Within HSE06 on r²SCAN geometries, MgZnO2 (Pmc21) with Nb on 6.25% of the Mg sites (1.3×10²¹ cm⁻³) (ordered alloy, periodic array of neutral dopants, at the undoped r2SCAN lattice, no spin-orbit coupling) (remark: not checked against measurements) is found to have a valence-band shift ΔEv relative to the undoped crystal, aligned at the host cores of -0.067 eV, an unfolded spectral weight of the valence band maximum of 93 %, a Nb character of the VBM of 0.3 %, a doping-induced conduction band edge shift (aligned at the host cores) of -0.210 eV, a Bloch character retained by the conduction band edge of 97 % and a Nb share of the CB edge of 1.9 %. rutile GeO₂ (P42/mnm) with Ti at 6.25% of the Ge positions and a dopant density of 2.2 × 10²¹ /cm³ (neutral dopants on a regular lattice, r2SCAN cell of the dopant-free crystal, SOC off) was studied in r2SCAN meta-GGA (remark: not checked against measurements), where its valence-band shift ΔEv relative to the undoped crystal, aligned at the host cores equals -0.006 eV, its unfolded spectral weight of the valence band maximum equals 100 %, its Ti character of the VBM equals 0.1 %, its doping-induced conduction band edge shift (aligned at the host cores) equals 0.292 eV, its Bloch character retained by the conduction band edge equals 84 % and its Ti share of the CB edge equals 6.0 %. rhombohedral InGaZnO₄ (R3m) with Tl substituting for 11.1% of the Zn (1.4×10²¹ dopants per cm³) (host crystal with unmixed Ga and Zn layers at its undoped r2SCAN lattice constants, regularly spaced neutral dopants, without spin-orbit effects) was studied in TASK on r²SCAN geometries (remark: not checked against measurements; its carriers are neither clearly free nor bound), where its valence-band shift ΔEv relative to the undoped crystal, aligned at the host cores equals -0.044 eV, its unfolded spectral weight of the valence band maximum equals 94 %, its Tl character of the VBM equals 1.0 % and its valence band edge spin splitting (minority minus majority) equals 0.036 eV. Within LAK on r²SCAN geometries, AlP (F-43m) with Cd on 6.25% of the Al sites (1.5×10²¹ cm⁻³) (periodic array of neutral dopants, at the undoped r2SCAN lattice, no spin-orbit coupling) (remark: not checked against measurements) is found to have a valence-band shift ΔEv relative to the undoped crystal, aligned at the host cores of 0.249 eV, an unfolded spectral weight of the valence band maximum of 75 %, a Cd character of the VBM of 8.0 %, a doping-induced conduction band edge shift (aligned at the host cores) of 0.109 eV, a Bloch character retained by the conduction band edge of 97 % and a Cd share of the CB edge of 3.1 %. Os-doped 2H-MoSe₂ (P63/mmc) with 4.17% of Mo sites substituted (6.7×10²⁰ cm⁻³) (no SOC, bulk layered, periodic neutral dopants at the undoped r2SCAN+rVV10 lattice constants, mm2 site) was studied in r²SCAN on r²SCAN+rVV10 geometries (remark: not checked against measurements; another form is close in energy, and other methods may prefer it), where its valence-band shift ΔEv relative to the undoped crystal, aligned at the host cores equals -0.062 eV, its unfolded spectral weight of the valence band maximum equals 90 %, its Os character of the VBM equals 4.9 %, its doping-induced conduction band edge shift (aligned at the host cores) equals -0.056 eV, its Bloch character retained by the conduction band edge equals 79 % and its Os share of the CB edge equals 8.1 %. Within HSE06 on r²SCAN geometries, vanadium-doped R3m InGaZnO₄ with a dopant concentration of 1.4×10²¹ cm⁻³ (11.1% of the gallium sites) (Ga/Zn layer-ordered crystal, periodic neutral dopants on Cs sites, pristine r2SCAN cell, no SOC) (remark: not checked against measurements; another form is close in energy, and other methods may prefer it) is found to have a valence-band shift ΔEv relative to the undoped crystal, aligned at the host cores of 0.031 eV, an unfolded spectral weight of the valence band maximum of 94 %, a V character of the VBM of 1.0 %, a valence band edge spin splitting (minority minus majority) of 0.037 eV, a doping-induced conduction band edge shift (aligned at the host cores) of 0.113 eV and a Bloch character retained by the conduction band edge of 98 %. Within r2SCAN meta-GGA, β-Ga2O3 (C2/m) with Nb on 1.67% of the Ga sites (6.3×10²⁰ cm⁻³) (periodic array of neutral dopants, site beside 6 O, at the undoped r2SCAN lattice, site symmetry m, no spin-orbit coupling) (remark: not checked against measurements; dopant states pin the Fermi level, so the carrier count is an estimate) is found to have a valence-band shift ΔEv relative to the undoped crystal, aligned at the host cores of -0.029 eV, an unfolded spectral weight of the valence band maximum of 97 %, a Nb character of the VBM of 0.0 %, a valence band edge spin splitting (minority minus majority) of 0.002 eV, a doping-induced conduction band edge shift (aligned at the host cores) of 0.027 eV and a Bloch character retained by the conduction band edge of 95 %.